Compound & Space group & Method & Remark & Energy of mixing from AgBr and CuBr in the Fm-3m structure [meV/atom] \\
\hline
AgCu3Br4 & Pm-3m & GGA-PBEsol & doubtful: the cell and its end members may not have kept one structure & 38.41 \\